{"formula": "NaBH3", "sg": "P-1, No. 2", "case": "neutral vacancy on the boron sublattice, supercell of 60 atoms", "xc": "DFT (PBEsol)", "net spin moment of the cell [μB]": 1, "largest spin moment on one atom [μB]": 0.025}
{"formula": "BaMoO4 (001) surface", "sg": "P21/m, No. 11", "case": "thickness t = 14.9 Å", "xc": "DFT (r2SCAN)", "surface energy [J/m2]": 0.3}
{"formula": "Ti2N (10-11) surface", "sg": "P-31m, No. 162", "case": "thickness t = 6.5 Å", "xc": "r2SCAN+D3(BJ)", "density of states within about 0.2 eV of the Fermi level [states/eV per atom]": 0.781}
{"formula": "AgCu9", "sg": "Cmmm", "case": "(100) surface, 5.5 Å film", "xc": "DFT (PBEsol)", "remark": "doubtful: the k-mesh, or the interpolation on it, may be too coarse", "work function [eV]": 4.7}
{"formula": "GaS", "sg": "R-3m", "case": "Cd substituting for Ga, 1 in 14", "xc": "SevenNet-l3i5 (machine-learned potential)", "remark": "doubtful: it includes the strain energy of another functional's geometry", "substitution energy [eV]": 0.9}
{"formula": "Sc2Rh3Ga", "sg": "P-3m1, No. 164", "xc": "TM", "density of states within about 0.4 eV of the Fermi level [states/eV per atom]": 0.287}
{"formula": "CdHgZn8S2Te8", "sg": "Cm, No. 8", "xc": "PET-OMAD-S (machine-learned potential)", "energy of formation [eV/atom]": -0.4}
{"formula": "CaIn2Ir4Sn4", "case": "(001)-oriented slab, ≈14-Å-thick layer with the outermost Sn substituted by Ge, indices in the ordered crystal's lattice basis", "xc": "DFT (r2SCAN)", "calculated band gap [eV]": 0.0}
{"formula": "Ru5Ir", "sg": "P-62m, No. 189", "case": "neutral ruthenium antisite on the iridium site, supercell of 36 atoms", "xc": "DFT (r2SCAN)", "mean outward shift of the defect site's first shell of neighbours [Å]": -0.011, "largest shift of a host atom [Å]": 0.011}
{"formula": "Ti4C2O (001) surface", "sg": "C2/m, No. 12", "case": "thickness t = 13.9 Å", "xc": "DFT (r2SCAN)", "mean distance to the nearest neighbour [Å]": 2.077, "distance between the film's outermost nuclei [Å]": 11.97, "shortest distance between two atoms [Å]": 2.046}
{"formula": "Zr2Nb2Pd (101) surface", "sg": "I4/mmm, No. 139", "case": "thickness t = 13.1 Å", "xc": "DFT (r2SCAN)", "work function [eV]": 3.2}
{"formula": "Hf2PSe2", "sg": "R-3m, No. 166", "case": "2D form, 1-layer", "xc": "DFT-LDA", "remark": "doubtful", "work function [eV]": 5.5}